Calculated properties

- ordered Hf0.5Zr0.5O2 [Pmmn, No. 59], biaxially strained by +2% in the (001) plane, cell otherwise fixed: PET-OMAD-S+D3(BJ) (machine-learned potential) E(ε) − E(0) 15.45 meV atom⁻¹, direction-averaged in-plane stress σip (positive for tension) 11.10 GPa
- ordered Sn0.375Si0.625 [P3m1, No. 156]: GFN1-xTB (tight binding) frequency of the lowest Γ-point optical mode (negative values denote imaginary frequencies) 31.15 cm-1
- GeZrO3 [Amm2]: HSEsol theoretical band-gap energy 3.52 eV
- Cs3ErBr6 [Fm-3m, No. 225]: DFT-PBEsol mean atomic volume 44.7 Å^3/atom
- Li2InSb [P4/mmm], +2.4% biaxial strain in the (001) plane: DFT-PBEsol (remark: doubtful: the k-mesh, or the interpolation on it, may be too coarse) E(ε) − E(0) 5.564 meV atom⁻¹, direction-averaged in-plane stress σip (positive for tension) 1.819 GPa
- Ni2NBr [P3m1, No. 156], at a pressure of 20 GPa: DFT-PBEsol DOS within ~0.2 eV of EF 0.920 states/eV per atom
- Na2Be2AsSb [P-6m2]: DFT-PBEsol (remark: doubtful) mean electronic dielectric constant ε∞ 9.472, directionally averaged long-wavelength refractive index 3.078
- BAlPSb [P3m1, No. 156]: DFT-PBE mass per unit volume 3.998 g/cm3, average nearest-neighbour interatomic distance 2.171 Å, unit cell dimension a 3.784 Å, lattice parameter c 6.383 Å, average nearest-neighbor distance at the 4-coordinate B site 2.245 Å
- rhombohedral perovskite cesium germanium bromide, ε_biax = +2% in the (0001) plane: DFT-PBE frequency of the lowest Γ-point optical mode (negative values denote imaginary frequencies) 21.93 cm-1
- WSTe [Pm], -1% biaxial strain in the (001) plane: rev-vdW-DF2 longest center-to-vertex distance in the Te coordination polyhedron 2.733 Å, (001) out-of-plane strain 0.503 %
- VW2CN2 [Cm]: DFT-PBEsol mean atomic volume 9.6 Å^3/atom
- KAgBr3 [R3c]: LAK (remark: doubtful: it includes the strain energy of another functional's geometry) enthalpy of formation -1.17 eV per atom